Computed values

formula & system & method & Bader charge on Er for defect charge state q = +2 [e] \\
\hline
LiNbO3-type lithium tantalate & Er substitutional on Li (Er_Li) & r2SCAN meta-GGA & 2.19 \\